DFT results

La2NiCuZn4 (space group Amm2, no. 38) by r²SCAN -> abs(CQ) for Cu 46.1 MHz, highest Cu NQR frequency 23.1 MHz
Ti2TaPd8 (space group C2/m, no. 12) by r²SCAN -> abs(CQ) for Ta 558 MHz, highest Ta NQR frequency 111 MHz
γ-chlorpropamide (C10H13ClN2O3S) by r²SCAN+rVV10 -> abs(CQ) for Cl 68.7 MHz, highest Cl NQR frequency 34.4 MHz
C3H7ClFN (space group P2_1/c, no. 14) by r²SCAN+rVV10 -> abs(CQ) for Cl 6.92 MHz, highest Cl NQR frequency 3.52 MHz, principal component of the electric field gradient at the fluorine site 27.9 ×10²¹ V/m², EFG asymmetry parameter η at the F site 0.03
Sr2CoO4 (space group I4/mmm, no. 139) by r²SCAN+U -> abs(CQ) for Co 150 MHz, highest Co NQR frequency 32.2 MHz
KLiCe2Se4 (space group Cmcm, no. 63) by r²SCAN+rVV10 -> abs(CQ) for Li 0.053 MHz, highest Li NQR frequency 0.027 MHz
C2H6NO4RbS2 (space group P2_1/c, no. 14) by r²SCAN+rVV10 -> abs(CQ) for N 4.19 MHz, highest N NQR frequency 3.92 MHz
KLiMoO4·H2O (space group Pbca, no. 61) by r²SCAN -> abs(CQ) for Li 0.050 MHz, highest Li NQR frequency 0.026 MHz, principal component of the electric field gradient at the molybdenum site -1.78 ×10²¹ V/m², EFG asymmetry parameter η at the Mo site 0.87, abs(CQ) for Mo 0.949 MHz, highest Mo NQR frequency 0.256 MHz